DFT results

| Compound | System | Theory | Remark | Gallium 2p core-level binding energy minus its mean value in the film without defects [eV] |
|---|---|---|---|---|
| amorphous In-Ga-Zn oxide (In:Ga:Zn = 1:4:1) | Ga atom (with a share of the trapped electrons; neighbours O at 1.87, 1.94 and 1.95 Å; nearest metal Ga at 2.46 Å; 1.35 Å from the defect) at an O vacancy (charge 0; the missing O was bonded to 3 Ga; nearest metals Ga at 1.4 Å, Ga at 1.7 Å, Ga at 2.0 Å, Ga at 3.3 Å and Ga at 3.7 Å) | LAK ΔSCF on r2SCAN geometries | not checked against measurements; a learned potential made the glass; includes a lasting rearrangement of the glass | -0.11 |